Computed values

Formula & System & Method & Remark & Result \\
\hline
gaseous Si(NEt2)⁻ & triplet, anion of: (diethylamido)silicon & ωB97M-V//ωB97X-D3(BJ) & the singlet is spin-contaminated, so the true gap may differ much; a ground state's spin is unsure; more diffuse functions might bind the anion more & electronic energy of the singlet state with respect to the triplet state 0.02 eV \\
gaseous Zr(MeCp)⁺ & triplet, cation of: (methylcyclopentadienyl)zirconium & B2GP-PLYP-D3(BJ)//ωB97X-D3(BJ) & the singlet is spin-contaminated, so the true gap is probably about twice this & electronic energy of the singlet state with respect to the triplet state 0.14 eV \\
gaseous TiCp2Me⁻ & triplet, anion of: bis(cyclopentadienyl)(methyl)titanium & PBE0-D3(BJ)//ωB97X-D3(BJ) & the singlet is spin-contaminated, so the true gap may differ much & electronic energy of the singlet state with respect to the triplet state 0.19 eV \\
gaseous RuH3⁺ & triplet, rearranged, cation of: ruthenium trihydride & ωB97M-V//ωB97X-D3(BJ) & the singlet is spin-contaminated, so the true gap is probably about twice this & electronic energy of the singlet state with respect to the triplet state 0.28 eV \\
gaseous CoI(CO)3 & name: tricarbonyliodocobalt & PBE0-D3(BJ)//ωB97X-D3(BJ) & a ground state's spin is unsure & electronic energy of the singlet state with respect to the triplet state 0.38 eV \\
gaseous MoCl3(NEtMe) & name: trichloro(ethylmethylamido)molybdenum & ωB97M-V//ωB97X-D3(BJ) & the singlet is spin-contaminated, so the true gap is probably about twice this & electronic energy of the singlet state with respect to the triplet state 0.28 eV \\
gaseous ZrCl(NMe2) & name: chloro(dimethylamido)zirconium & r²SCAN-D4//ωB97X-D3(BJ) & the singlet is spin-contaminated, so the true gap may differ much; a ground state's spin is unsure & electronic energy of the singlet state with respect to the triplet state 0.10 eV \\
gaseous Ta(OH) & name: hydroxotantalum & B2GP-PLYP-D3(BJ)//ωB97X-D3(BJ) & the singlet is spin-contaminated, so the true gap is probably about twice this; spin-contaminated & electronic energy of the singlet state with respect to the triplet state 0.29 eV \\
gaseous Zr(NEt2)⁺ & triplet, rearranged, cation of: (diethylamido)zirconium & PBE0-D3(BJ)//ωB97X-D3(BJ) & the singlet is spin-contaminated, so the true gap is probably about twice this & electronic energy of the singlet state with respect to the triplet state 0.22 eV \\
gaseous W(OMe)2 & name: dimethoxotungsten & PBE0-D3(BJ)//ωB97X-D3(BJ) & the singlet is spin-contaminated, so the true gap is probably about twice this; a ground state's spin is unsure & electronic energy of the singlet state with respect to the triplet state 0.25 eV \\
gaseous Nb(O)Me2⁻ & triplet, anion of: dimethyloxoniobium & PBE0-D3(BJ)//ωB97X-D3(BJ) & a ground state's spin is unsure & electronic energy of the singlet state with respect to the triplet state 0.17 eV \\
gaseous IrCl2Br & name: bromodichloroiridium & r²SCAN-D4//ωB97X-D3(BJ) & - & electronic energy of the singlet state with respect to the triplet state 0.37 eV; change in electronic energy from triplet to quintet 0.38 eV \\
gaseous SnF⁻ & triplet, anion of: tin monofluoride & r²SCAN-D4//ωB97X-D3(BJ) & the singlet is spin-contaminated, so the true gap is probably about twice this & electronic energy of the singlet state with respect to the triplet state 0.19 eV \\
gaseous RhCp2⁻ & triplet, anion of: bis(cyclopentadienyl)rhodium & PBE0-D3(BJ)//ωB97X-D3(BJ) & the singlet is spin-contaminated, so the true gap is probably about twice this & electronic energy of the singlet state with respect to the triplet state 0.24 eV \\
gaseous NO⁻ & triplet, anion of: nitric oxide & B2GP-PLYP-D3(BJ)//ωB97X-D3(BJ) & the singlet is spin-contaminated, so the true gap is probably about twice this & electronic energy of the singlet state with respect to the triplet state 0.39 eV \\
gaseous Te(NH2)⁺ & triplet, cation of: amidotellurium & r²SCAN-D4//ωB97X-D3(BJ) & the singlet is spin-contaminated, so the true gap may differ much; a ground state's spin is unsure & electronic energy of the singlet state with respect to the triplet state 0.06 eV \\